DFT results

Calculations on TaPd$_{5}$ [Cmmm] with optB88-vdW yield a near-Fermi-level density of states (DOS, window half-width ≈ 0.2 eV) of 0.523 states/eV per atom. With r2SCAN+SOC, we obtain for Hf$_{2}$ZnN [P6$_{3}$/mmc] (under 3 GPa pressure) a near-Fermi-level density of states (DOS, window half-width ≈ 0.2 eV) of 0.372 states/eV per atom. Calculations on MgLu$_{2}$Zn [P4/mmm] (constrained to the MgLa$_{2}$Zn lattice) with GGA-PBEsol yield a near-Fermi-level density of states (DOS, window half-width ≈ 0.2 eV) of 0.923 states/eV per atom, an average v$_{F}$ of 3.070 10⁵ m/s, a direction-averaged Drude plasma frequency of 3.805 eV, an intraband plasma frequency ω$_{p}$ (E ∥ ab) of 3.819 eV, a Drude plasma frequency for light polarized along c of 3.778 eV and an orientationally averaged ρλ figure of merit of 14.13 10⁻¹⁶ Ω m². Calculations on Rh2PdAl [I4/mmm] (on the lattice of Rh2PdSn) with HSE06 hybrid DFT yield a near-Fermi-level density of states (DOS, window half-width ≈ 0.2 eV) of 0.991 states/eV per atom and an average v$_{F}$ of 2.741 10⁵ m/s. With WC, we obtain for Ti$_{2}$TaC$_{3}$ [P-3m1] a near-Fermi-level density of states (DOS, window half-width ≈ 0.2 eV) of 0.258 states/eV per atom. Calculations on CaMgZnAl [F-43m] with HSE06 hybrid DFT yield a near-Fermi-level density of states (DOS, window half-width ≈ 0.2 eV) of 0.279 states/eV per atom, an average v$_{F}$ of 10.18 10⁵ m/s, a Hill shear modulus of 27.42 GPa, a Hill Young's modulus E$_{H}$ of 67.87 GPa, an elastic stiffness constant C$_{11}$ of 61.88 GPa and an elastic stiffness constant C$_{12}$ of 33.78 GPa. With OFR2, we obtain for Pt3Se4Te2 [P3m1] (+1.6% uniaxial strain along [11-20]) a near-Fermi-level density of states (DOS, window half-width ≈ 0.2 eV) of 0.319 states/eV per atom. Calculations on Lu$_{2}$AlSi$_{2}$ [Immm] with r2SCAN+SOC yield a near-Fermi-level density of states (DOS, window half-width ≈ 0.2 eV) of 0.415 states/eV per atom. With rMS-RPBEl, we obtain for MoIr$_{3}$ [P6$_{3}$/mmc] a near-Fermi-level density of states (DOS, window half-width ≈ 0.2 eV) of 0.558 states/eV per atom. Calculations on NbMoRu [P4/nmm] with HSE12s yield a near-Fermi-level density of states (DOS, window half-width ≈ 0.2 eV) of 0.459 states/eV per atom. Calculations on Fe$_{2}$CuAl$_{3}$ [P4/mmm] (ε_[110] = -0.75%, uniaxial) with WC yield a near-Fermi-level density of states (DOS, window half-width ≈ 0.2 eV) of 0.823 states/eV per atom, a DOS spin polarization near E$_{F}$ of -13.37 % and a maximum local spin moment of 0.097 Bohr magnetons. Calculations on TiAu$_{4}$ [I4/m] (ε_[100] = +0.75%, uniaxial) with DFT-LDA yield a near-Fermi-level density of states (DOS, window half-width ≈ 0.2 eV) of 0.684 states/eV per atom. With GGA-PBEsol, we obtain for Rh$_{4}$Ni [I4/m] a near-Fermi-level density of states (DOS, window half-width ≈ 0.2 eV) of 1.494 states/eV per atom. With optB88-vdW, we obtain for YScZnAg [F-43m] a near-Fermi-level density of states (DOS, window half-width ≈ 0.2 eV) of 0.986 states/eV per atom and an average v$_{F}$ of 3.147 10⁵ m/s. Calculations on VPdS$_{2}$ [P-6m2] with r2SCAN meta-GGA yield a near-Fermi-level density of states (DOS, window half-width ≈ 0.2 eV) of 0.590 states/eV per atom, an average v$_{F}$ of 2.991 10⁵ m/s, a direction-averaged Drude plasma frequency of 3.226 eV, an intraband plasma frequency ω$_{p}$ (E ∥ ab) of 3.491 eV, a Drude plasma frequency for light polarized along c of 2.614 eV and an orientationally averaged ρλ figure of merit of 17.04 10⁻¹⁶ Ω m². Calculations on BaAsF [Cmcm] (+2% biaxial strain in the (001) plane, other dimensions held) with r2SCAN+SOC (remark: doubtful) yield a near-Fermi-level density of states (DOS, window half-width ≈ 0.2 eV) of 0.171 states/eV per atom. With HSE06 hybrid DFT, we obtain for In$_{2}$Sc$_{2}$Zr [I4/mmm] a near-Fermi-level density of states (DOS, window half-width ≈ 0.2 eV) of 0.908 states/eV per atom. Calculations on TiRu$_{3}$B [Pm-3m] with MS1 yield a near-Fermi-level density of states (DOS, window half-width ≈ 0.2 eV) of 0.407 states/eV per atom. With WC+SOC, we obtain for Mg$_{3}$ZnIn$_{2}$ [P4/mmm] a near-Fermi-level density of states (DOS, window half-width ≈ 0.2 eV) of 0.397 states/eV per atom. Calculations on La$_{4}$O [Pm-3m] ((110) in-plane biaxial strain of -2.4%) with DFT-LDA yield a near-Fermi-level density of states (DOS, window half-width ≈ 0.2 eV) of 0.932 states/eV per atom, a ΔE vs. the undeformed cell of 10.89 meV atom⁻¹ and a mean biaxial stress (tension positive) of -2.808 GPa. Calculations on VAu$_{4}$ [I4/mmm] (under biaxial strain of +3% in the (001) plane, other dimensions fixed) with GGA-PBEsol yield a near-Fermi-level density of states (DOS, window half-width ≈ 0.2 eV) of 0.681 states/eV per atom, a ΔE vs. the undeformed cell of 31.87 meV atom⁻¹ and a mean biaxial stress (tension positive) of 9.674 GPa. With HSEsol, we obtain for CrB-type VB a near-Fermi-level density of states (DOS, window half-width ≈ 0.2 eV) of 0.223 states/eV per atom and an average v$_{F}$ of 4.857 10⁵ m/s. Calculations on W$_{5}$Ru$_{3}$ [P4/mmm] with HSE06 hybrid DFT yield a near-Fermi-level density of states (DOS, window half-width ≈ 0.2 eV) of 0.797 states/eV per atom. Calculations on theta-TaN ((10-10) in-plane biaxial strain of +0.75%) with GGA-PBEsol yield a near-Fermi-level density of states (DOS, window half-width ≈ 0.2 eV) of 0.033 states/eV per atom, a ΔE vs. the undeformed cell of 2.944 meV atom⁻¹ and a mean biaxial stress (tension positive) of 5.913 GPa. With r2SCAN meta-GGA, we obtain for TaMo$_{3}$N$_{4}$ [P-3m1] a near-Fermi-level density of states (DOS, window half-width ≈ 0.2 eV) of 0.347 states/eV per atom. Calculations on PdNiAgSn [I-4m2] with revTPSS yield a near-Fermi-level density of states (DOS, window half-width ≈ 0.2 eV) of 0.479 states/eV per atom and an average v$_{F}$ of 7.434 10⁵ m/s. Calculations on Ba2RuAlO6 [Fm-3m] (+3% shear strain between [110] and [001]) with DFT-LDA (remark: not the ground state) yield a near-Fermi-level density of states (DOS, window half-width ≈ 0.2 eV) of 0.436 states/eV per atom, a DOS spin polarization near E$_{F}$ of 13.73 % and a maximum local spin moment of 1.259 Bohr magnetons. With r2SCAN+SOC, we obtain for NbNiPt [C2/c] (under biaxial strain of +4.5% in the (001) plane, other dimensions fixed) a near-Fermi-level density of states (DOS, window half-width ≈ 0.2 eV) of 0.739 states/eV per atom. With OFR2, we obtain for Ti$_{2}$CS [R3m] (constrained to the Hf$_{2}$CS lattice) (remark: doubtful: the average over energy may be far from the value at the Fermi level itself, and can even change the other way) a near-Fermi-level density of states (DOS, window half-width ≈ 0.2 eV) of 0.264 states/eV per atom. With r2SCAN meta-GGA, we obtain for Zr$_{2}$MoCu [Fm-3m] a near-Fermi-level density of states (DOS, window half-width ≈ 0.2 eV) of 0.687 states/eV per atom, an average v$_{F}$ of 4.330 10⁵ m/s, a direction-averaged Drude plasma frequency of 4.737 eV and an orientationally averaged ρλ figure of merit of 10.57 10⁻¹⁶ Ω m². With TASK, we obtain for Si$_{4}$C$_{3}$Ge [P-43m] (under 4 GPa pressure) a near-Fermi-level density of states (DOS, window half-width ≈ 0.2 eV) of 0.114 states/eV per atom. Calculations on Sc3ZnAl2 [P4/mmm] with rSCAN yield a near-Fermi-level density of states (DOS, window half-width ≈ 0.2 eV) of 0.497 states/eV per atom.